formula & space group & system & theory & remark & result \\
\hline
FeRh6Al3 & No. 11 & (10-1) slab & r²SCAN & - & specific surface energy 2.37 J/m² \\
Fe8Al & No. 148 & (10-11) slab & r²SCAN & - & work function 4.23 eV \\
β-Sr2SiO4 & P21/c & (10-1) surface & r²SCAN & - & specific surface energy 0.90 J/m² \\
PrMg8Zn4 & No. 139 & (100) slab & r²SCAN & - & r2SCAN molecular adsorption energy of H2 -0.24 eV \\
colquiriite-type LiCaGaF6 & - & (10-10) slab & r²SCAN & - & ionization potential (IP) 9.12 eV \\
Ca2ZrO4 & No. 55 & - & r²SCAN & - & density 4.22 g/cm^3; formation energy with respect to competing phases -7 meV atom⁻¹; atomisation energy per atom 6.53 eV atom⁻¹ \\
RhSi2O(PO4)3 & No. 150 & - & r²SCAN & - & ε∞ (r2SCAN) 2.72 \\
Fe2Co3Si & No. 65 & - & r²SCAN & - & crystal elongation from the Wulff construction 1.02; flatness of the crystal's equilibrium form 1.04; area-weighted mean surface energy from the Wulff construction 2.398 J/m²; E_f of a 5 nm nanoparticle -0.091 eV atom⁻¹; equilibrium morphology sphericity 0.93 \\
Al36(CN)N35 & No. 8 & - & r²SCAN & - & formation energy from the elements -1.53 eV atom⁻¹ \\
Tc3NiP4 & No. 6 & - & LDA & - & net spin moment 0.00 μB per atom \\
6H-perovskite NaBa3Ir2O9 & - & - & r²SCAN & - & formation energy from the elements -1.98 eV atom⁻¹ \\
Li4Sc2O5 & No. 160 & - & HSE06 & - & theoretical band gap 4.32 eV \\
LaMg2Ni & No. 63 & (112) slab, without spin polarization & r²SCAN & - & specific surface energy 0.95 J/m² \\
ErGaO3 & P63cm & - & r²SCAN & - & density 7.90 g/cm^3; formation energy with respect to competing phases 23 meV atom⁻¹ \\
ordered In0.75Ga0.25Sb & No. 215 & (100) slab & RPBE & on (100), C next to In, O to In and Sb & RPBE energy barrier for dissociative chemisorption of CO2(g) 1.882 eV; transition-state energy ETS for dissociative adsorption of CO2 with the RPBE functional 1.88 eV \\
Li3Sc5S8 & No. 166 & - & r²SCAN & - & incompressibility 75 GPa \\